Computed values

AlDyB4 [P6/mmm, hexagonal], (10-12) surface plane; DFT-r2SCAN; work function: 3.76 eV
RuTiYO6 [Pmn21, orthorhombic]; DFT-HSE06; computed band gap: 1.71 eV